Computed values

Crystal; Case; Theory; Remark; Result
amorphous InGaZnO4 cooled from the melt at 270 K/ps; "O atom (bonded to 2 In, 1 Ga and 1 Zn; 2.46 Å from the defect) at an O vacancy (charge +2; the missing O was bonded to 2 In and 2 Zn; nearest metals In at 2.4 Å, Zn at 2.4 Å, In at 2.4 Å, Zn at 2.5 Å and Zn at 3.2 Å)"; HSE06 on r²SCAN geometries; "such values missed their lab check; a learned potential made the glass; the sign means little, as η is near 1"; ¹⁷O quadrupolar coupling constant C_Q 1.31 MHz
amorphous GaZnO_x (Ga/Zn = 1/2); "O atom (bonded to 3 Zn; 3.95 Å from the defect) at interstitial H (charge +1; as a hydroxyl; nearest metals Zn at 2.5 Å, Zn at 2.5 Å, Zn at 2.7 Å, Zn at 2.9 Å and Zn at 3.2 Å)"; LAK on r²SCAN geometries; "such values missed their lab check; a learned potential made the glass; includes a lasting rearrangement of the glass"; ¹⁷O quadrupolar coupling constant C_Q 3.61 MHz
amorphous In-Ga-Zn oxide (In:Ga:Zn = 3:1:2); O atom (bonded to 1 In, 1 Ga and 1 Zn at 1.83 to 2.10 Å), defect-free, quenched sample 1; r²SCAN with semicore states; "such values missed their lab check; a learned potential made the glass"; ¹⁷O quadrupolar coupling constant C_Q 5.58 MHz
amorphous In-Ga-Zn-O (In:Ga:Zn = 2:1:2); "O atom (of a hydroxyl; neighbours Zn at 2.04 Å (which has 4 O), In at 2.23 Å (5 O), In at 2.41 Å (4 O); H at 0.984 Å; 0.98 Å from the defect) at interstitial H (charge -1; as a hydroxyl; nearest metals Zn at 2.6 Å, In at 2.7 Å, In at 2.7 Å, Zn at 2.9 Å and In at 2.9 Å)"; HSE06 on r²SCAN geometries; "such values missed their lab check; a learned potential made the glass; it may ionize in a larger cell; metals trap two of the electrons, and in HSE06 such forms are almost never as stable as charge +1"; "¹⁷O quadrupolar coupling constant C_Q -5.72 MHz; electric field gradient asymmetry parameter 0.30"
amorphous In-Ga-Zn-O (In:Ga:Zn = 5:1:6); "O atom (bonded to 2 In and 1 Zn; 3.27 Å from the defect) at interstitial H (charge +1; as a hydroxyl; nearest metals In at 2.5 Å, In at 2.7 Å, In at 2.7 Å, Zn at 2.8 Å and Zn at 3.0 Å)"; r2SCAN meta-GGA; "such values missed their lab check; a learned potential made the glass"; "¹⁷O quadrupolar coupling constant C_Q 2.63 MHz; electric field gradient asymmetry parameter 0.72"
amorphous In-Ga-Zn-O (In:Ga:Zn = 1:3:2); O atom (bonded to 1 In and 3 Zn at 1.95 to 2.06 Å), defect-free quenched configuration #1; HSE06 on r²SCAN geometries; "such values missed their lab check; a learned potential made the glass"; ¹⁷O quadrupolar coupling constant C_Q -3.12 MHz
amorphous In-Ga-Zn-O (In:Ga:Zn = 4:2:3); "O atom (bonded to 1 In, 1 Ga and 2 Zn; 2.91 Å from the defect) at an O vacancy (charge 0; the missing O was bonded to 3 In; nearest metals In at 1.6 Å, In at 2.0 Å, In at 2.2 Å, Ga at 3.0 Å and Zn at 3.2 Å)"; LAK on r²SCAN geometries; "such values missed their lab check; a learned potential made the glass"; ¹⁷O quadrupolar coupling constant C_Q 2.78 MHz
amorphous In-Ga-Zn oxide (In:Ga:Zn = 2:1:1); "O atom (bonded to 4 In; 3.36 Å from the defect) at interstitial H (charge -1; as a hydroxyl; nearest metals Zn at 2.4 Å, Ga at 2.9 Å, In at 2.9 Å, In at 2.9 Å and In at 3.0 Å)"; HSE06 on r²SCAN geometries; "such values missed their lab check; a learned potential made the glass; it may ionize in a larger cell; metals trap two of the electrons, and in HSE06 such forms are almost never as stable as charge +1"; ¹⁷O quadrupolar coupling constant C_Q 2.30 MHz
amorphous In-Ga oxide (In:Ga = 3:1); "O atom (bonded to 2 In and 1 Ga; 3.08 Å from the defect) at an O vacancy holding two H (charge +2; as one H on metal and a hydroxyl; the missing O was bonded to 1 In and 2 Ga; nearest metals In at 1.8 Å, Ga at 1.8 Å, Ga at 2.7 Å, Ga at 2.9 Å and Ga at 3.5 Å)"; r2SCAN meta-GGA; "such values missed their lab check; a learned potential made the glass"; "¹⁷O quadrupolar coupling constant C_Q -2.90 MHz; electric field gradient asymmetry parameter 0.44"